Calculated properties

r2SCAN molecular dynamics predicts that the recoil ejection of I from the surface of (111)-oriented copper with 1.5 × 10¹⁴ iodine atoms/cm² added to its bare surface (0.66 nm² slab at 0 K, outermost I with 3 bonds to substrate Cu, launched at 3.231 eV along the outward normal, single run) has an elevation of I relative to its starting height at an elapsed time of 24.49 fs of 0.53 Å, an elevation of I relative to its starting height at an elapsed time of 53.04 fs of 1.06 Å, an elevation of I relative to its starting height at an elapsed time of 87.46 fs of 1.58 Å, an elevation of I relative to its starting height at an elapsed time of 123.33 fs of 2.01 Å and an elevation of I relative to its starting height at an elapsed time of 177.14 fs of 2.52 Å.